{"formula": "Ga4SiC4", "sg": "P63mc", "xc": "r2SCAN meta-GGA", "bulk modulus K [GPa]": 157}